First-principles data

| crystal | system | theory | shortest bond length Mo-Mo [Å] | longest bond length Mo-Mo [Å] | bond length Mo-C (to the adsorbate) [Å] |
|---|---|---|---|---|---|
| adsorbate-free Mo (110) facet | surface Mo atom (bonded to 10 Mo, and to C of the adsorbate; level with the adsorbate-free surface's top heavy atom; one of 2 alike) beside intact adsorbed aniline, coverage 0.89 per nm² | r2SCAN+rVV10 | 2.65 | 3.16 | 2.48 |